Calculated properties

- monoclinic YScN2 (yttrium scandium nitride) (C2): DFT-PBEsol enthalpy of formation -1.91 eV atom⁻¹
- Au2AgSn (R3m), on the lattice of Au2CuSn: DFT-HSE06 computed band gap 0.00 eV